First-principles data

With DFT-HSE06, we obtain for Ti_Al in aluminium nitride (AlN) (neutral, 1 unpaired electron) a shortest Ti–N interatomic distance of 1.95 Å, a radial force constant of the shortest Ti–N pair of 10.9 eV/Å², a d(Ti–N) for the 2nd–3rd nearest N atoms of 1.99 Å and a k_stretch(Ti–N) for the 2nd–3rd closest N atoms to Ti of 7.9 eV/Å².